1. Y5Ge3 (yttrium germanide) (space group P63/mcm, no. 193), (10-10) slab, top layer Y, then Y and Ge: DFT-r2SCAN work function Φ 2.9 eV
2. ScMoO4 (scandium molybdenum oxide) (space group Pbcn, no. 60), (110) slab, top layer O, then Mo: r2SCAN+U outward displacement of the outermost O atoms relative to the slab centre 0.12 Å
3. CuAu-ordered GaAlAs2 (space group P-4m2), As on Al's site: DFT-HSE06 PL band width W(300 K) for hole capture by the 0 state 0.21 eV
4. InAsS3 (space group Cmc21, no. 36), fluorine on the sulfur site (F_S), Wyckoff site 4a, (x, y, z) = (0, 0.41, 0.32), atomic chemical potentials minimizing the defect formation energy: r2SCAN+rVV10 with HSE06 band edges formation energy ΔE_f with the Fermi level at the center of the bandgap 0.46 eV
5. Mg-Pd-Ga compound Mg3Pd4Ga (space group I4/mmm, no. 139), (001) slab, top layer half a plane of MgGa, then 2 Pd: DFT-r2SCAN outward displacement of the outermost Mg atoms relative to the slab centre -0.17 Å, outward displacement of the outermost Ga atoms relative to the slab centre -0.43 Å
6. RhPSe (space group P213, no. 198), iodine on the selenium site (I_Se): r2SCAN with HSE06 band edges (remark: further charges may be stable) (+/0) defect level above the top of the valence band 1.83 eV, (+/0) defect level below the bottom of the conduction band 0.02 eV
7. BiB2O4F (space group P32, no. 145), sulfur on the fluorine site (S_F): DFT-HSE06 (3+/2+) defect level above the top of the valence band 0.73 eV, (3+/2+) defect level below the bottom of the conduction band 5.22 eV, (2+/+) defect level above the top of the valence band 1.31 eV, (2+/+) defect level below the bottom of the conduction band 4.64 eV, (+/0) defect level above the top of the valence band 1.94 eV, (+/0) defect level below the bottom of the conduction band 4.01 eV
8. ZnNi2O4 (zinc nickel oxide) (space group I41/a, no. 88), (110) slab, top layer half a plane of Zn, then O: DFT-r2SCAN magnetization integrated within the sphere around each topmost Ni atom 0.82 μ_B
9. Y2ZnS4 (space group Pnma), (121) surface, ending in S over 2 S: DFT-r2SCAN outward displacement of the outermost S atoms relative to the slab centre -0.18 Å
10. monoclinic hafnium oxide (space group P21/c, no. 14), silicon–silicon defect pair (Si_Hf–Si_Hf): DFT-r2SCAN (remark: some electrons of Si_Hf–Si_Hf(-4) may be the host's own; Si_Hf–Si_Hf(-4) may not be converged) metastable (3−/4−) defect level above the top of the valence band 4.61 eV
11. bixbyite indium oxide, fluorine–fluorine defect pair (F_i–F_O): PBE0 (remark: F_i can rearrange into a lower defect) E_b for F_O (q = +1) + F_i (q = 0) ⇌ (F_O-F_i) (q = +1) (positive if bound) 0.18 eV, E_b for F_O (q = +1) + F_i (q = -1) ⇌ (F_O-F_i) (q = 0) (positive if bound) 0.87 eV
12. Mg3CdBr8 (space group R-3m): r2SCAN+rVV10 layer thickness between outermost atomic planes 3.05 Å, monolayer strain on release from the crystal 0.0 %, d_interlayer (bulk) 6.29 Å, closest atomic contact between neighboring layers 3.90 Å
13. α-quartz SiO2 (space group P3221), Mg on Si's site next to interstitial Cu: PBE0 (remark: Mg_Si–Cu_i(+1) can rearrange into a lower defect; Mg_Si–Cu_i can rearrange into a lower defect; the host may rearrange around Mg_Si(0)) E_b for Mg_Si (q = 0) + Cu_i (q = +1) ⇌ (Mg_Si-Cu_i) (q = +1) (positive if bound) 2.93 eV
14. UNi4Sn (space group F-43m), (110) surface, ending in half a plane of Ni over UNi2Sn: DFT-r2SCAN surface energy 1.5 J m⁻²
15. silver indium sulfide (AgInS2) (space group R-3m, no. 166), strontium on the silver site (Sr_Ag): r2SCAN with HSE06 band edges (+/0) defect level above the top of the valence band 0.90 eV, (+/0) defect level below the bottom of the conduction band 0.01 eV
16. YCr0.75P0.25O4 (space group I4122), random alloy: r2SCAN+U mean first-shell distance R for Cr–O pairs 1.69 Å, mean first-shell distance R for P–O pairs 1.55 Å